ωB97M-V//PBE0-D3(BJ) predicts that the gas-phase reaction Pb(NEtMe)4 → PbH(NEtMe)3 + MeN=CHMe (remark: not checked against measurements) has a ΔH(298 K) of reaction of 51.7 kJ mol⁻¹, a Gibbs free energy of reaction at 298 K and 1 bar of -4 kJ mol⁻¹, a Gibbs free energy of reaction at 500 K and 1 bar of -44 kJ mol⁻¹ and a Gibbs free energy of reaction at 700 K and 1 bar of -85 kJ mol⁻¹.
PBE0-D3(BJ) gives the gas-phase reaction IrHF5 → IrF4 + HF (remark: not checked against measurements) a ΔH(298 K) of reaction of -179.8 kJ mol⁻¹ and a reaction entropy at 298 K and 1 bar of 141 J/(mol K).
PW6B95-D3(BJ)//ωB97X-D3(BJ) predicts that the gas-phase ligand exchange Ru(EtCp)2 + Al(CH3)3 → Ru(EtCp)(CH3) + Al(EtCp)(CH3)2 (remark: not checked against measurements) has a molar reaction enthalpy ΔrH at T = 298 K of 292.9 kJ mol⁻¹.
ωB97M-V//ωB97X-D3(BJ) predicts that the gas-phase reaction Si(CH3)2(N(CH3)2)2 + Si(OH)(CH3)(OSiH3)2 → Si(CH3)(OSiH3)2(OSi(CH3)2(N(CH3)2)) + HN(CH3)2 (second reactant: a molecular model of a silanol beside a methyl; surface modeled: a low-k organosilicate) (remark: not checked against measurements) has a molar reaction enthalpy ΔrH at T = 298 K of -82.4 kJ mol⁻¹, a reaction Gibbs free energy (T = 100 °C, p = 1 bar) of -64.6 kJ mol⁻¹, a reaction Gibbs free energy (T = 200 °C, p = 1 bar) of -60.6 kJ mol⁻¹, a reaction Gibbs free energy (T = 300 °C, p = 1 bar) of -56.6 kJ mol⁻¹ and a reaction Gibbs free energy (T = 400 °C, p = 1 bar) of -52.7 kJ mol⁻¹.
ωB97M-V//PBE0-D3(BJ) gives the gas-phase reaction Mo(thd)3 + H2 → MoH(thd)2 + Hthd (thd: 2,2,6,6-tetramethyl-3,5-heptanedionato) (remark: not checked against measurements) a ΔH(298 K) of reaction of 204.4 kJ mol⁻¹, a Gibbs free energy of reaction at 298 K and 1 bar of 177 kJ mol⁻¹, a Gibbs free energy of reaction at 500 K and 1 bar of 158 kJ mol⁻¹ and a Gibbs free energy of reaction at 700 K and 1 bar of 139 kJ mol⁻¹.
ωB97M-V//ωB97X-D3(BJ) predicts that the metathesis reaction GeCl4 + SiH2Cl2 → GeHCl3 + SiHCl3 in the gas phase (remark: not checked against measurements) has a molar reaction enthalpy ΔrH at T = 298 K of -35.9 kJ mol⁻¹, a reaction Gibbs free energy (T = 100 °C, p = 1 bar) of -39.2 kJ mol⁻¹, a reaction Gibbs free energy (T = 200 °C, p = 1 bar) of -40.2 kJ mol⁻¹, a reaction Gibbs free energy (T = 300 °C, p = 1 bar) of -41.2 kJ mol⁻¹ and a reaction Gibbs free energy (T = 400 °C, p = 1 bar) of -42.3 kJ mol⁻¹.
ωB97M(2)//PBE0-D3(BJ) gives the gas-phase reaction Zn(C2H5)Br → Zn(C2H5) + Br (remark: not checked against measurements) an enthalpy change for the reaction at 298 K of 402.3 kJ mol⁻¹.
CCSD(T)//ωB97X-D3(BJ) predicts that the metathesis reaction CrO2Cl2 + Si2H6 → CrH(O)2Cl + SiH3SiH2Cl in the gas phase (remark: not checked against measurements; a species has a lower, rearranged form) has a molar reaction enthalpy ΔrH at T = 298 K of -0.6 kJ mol⁻¹.
PW6B95-D3(BJ)//ωB97X-D3(BJ) predicts that the gas-phase oxidative addition Rh(acac)(cod) + H2 → RhH2(acac)(cod) (acac: acetylacetonate, cod: 1,5-cyclooctadiene) (remark: the same calculation in ωB97M-V missed its lab check on transition metals' reaction enthalpies; a species has a lower, rearranged form) has a molar reaction enthalpy ΔrH at T = 298 K of 65.5 kJ mol⁻¹.
PBE0-D3(BJ) gives the gas-phase reaction N2H4 → 2 NH2 (remark: not checked against measurements) an enthalpy change for the reaction at 298 K of 271.3 kJ mol⁻¹ and a reaction entropy at 298 K and 1 bar of 153 J/(mol K).
PBE0-D3(BJ) predicts that the gas-phase reaction Ni(hfac)2 + H2O → Ni(OH)(hfac) + Hhfac (hfac: hexafluoroacetylacetonato) (remark: not checked against measurements; a ground state's spin is unsure) has a ΔH(298 K) of reaction of 120.1 kJ mol⁻¹ and a reaction entropy at 298 K and 1 bar of 60 J/(mol K).
ωB97M-V//PBE0-D3(BJ) gives the gas-phase reaction AlHCl2 → AlCl2 + H (remark: not checked against measurements) an enthalpy change for the reaction at 298 K of 357.0 kJ mol⁻¹.
r2SCAN-D4//ωB97X-D3(BJ) predicts that the reaction IrH(CO)4(g) + Si2H6(g) → Ir(SiH3)(CO)4(g) + SiH4(g) (remark: not checked against measurements) has a molar reaction enthalpy ΔrH at T = 298 K of -32.9 kJ mol⁻¹.
ωB97M-V//PBE0-D3(BJ) predicts that the gas-phase reaction Rh(thd)3 + H2 → RhH(thd)2 + Hthd (thd: 2,2,6,6-tetramethyl-3,5-heptanedionato) (remark: not checked against measurements) has a ΔH(298 K) of reaction of 77.8 kJ mol⁻¹, a Gibbs free energy of reaction at 298 K and 1 bar of 47 kJ mol⁻¹, a Gibbs free energy of reaction at 500 K and 1 bar of 24 kJ mol⁻¹ and a Gibbs free energy of reaction at 700 K and 1 bar of 3 kJ mol⁻¹.
PBE0-D3(BJ)//ωB97X-D3(BJ) gives the gas-phase oxidative addition Ir(acac) + NH3 → IrH(acac)(NH2) (acac: acetylacetonate) (remark: the same calculation in ωB97M-V missed its lab check on transition metals' reaction enthalpies) a molar reaction enthalpy ΔrH at T = 298 K of -206.1 kJ mol⁻¹.
PW6B95-D3(BJ)//ωB97X-D3(BJ) predicts that the gas-phase protolysis Ir(acac)(cod) + N2H4 → Ir(NH2NH)(cod) + Hacac (Hacac: acetylacetone (enol), acac: acetylacetonate, cod: 1,5-cyclooctadiene) (remark: the same calculation in ωB97M-V missed its lab check on transition metals' reaction enthalpies) has a molar reaction enthalpy ΔrH at T = 298 K of 104.0 kJ mol⁻¹.